RuGe2 (C2/m), (110) surface by RPBE => workfunction 4.45 eV